Simulation summary

Within MACE-MPA-0 (machine-learned potential), ordered GeSe0.5Te0.5 (#160) (R3m order with 55% unlike pairs) (remark: doubtful: it includes the strain energy of another functional's geometry) is found to have an energy relative to the R3m order with 40% unlike pairs of -12.77 meV/atom.
Within r²SCAN+D3(BJ)-ATM+SOC, ZrTeFI (#6) (remark: doubtful: it includes the strain energy of another functional's geometry) is found to have an energy relative to the R3m order with 40% unlike pairs of 14.40 meV/atom.
MgHg2ZnTe4 (#160) (R3m order with 10% unlike pairs) was studied in mBEEF (remark: doubtful: it includes the strain energy of another functional's geometry), where its energy relative to the R3m order with 40% unlike pairs equals -2.821 meV/atom.
Within DFT (r2SCAN), BaSrLa2N2O2 (#160) (R3m order with 20% unlike pairs) is found to have an energy relative to the R3m order with 40% unlike pairs of 0.977 meV/atom.
Within DFT (r2SCAN), CuCPS (#160) (R3m order with 55% unlike pairs) is found to have an energy relative to the R3m order with 40% unlike pairs of -28.12 meV/atom.
Within DFT (r2SCAN), MgCd2ZnTe4 (#160) (R3m order with 10% unlike pairs) is found to have an energy relative to the R3m order with 40% unlike pairs of 0.719 meV/atom.
Within hybrid DFT (HSE06), InBiSe2 (#8) (remark: doubtful: it includes the strain energy of another functional's geometry) is found to have an energy relative to the R3m order with 40% unlike pairs of -0.979 meV/atom.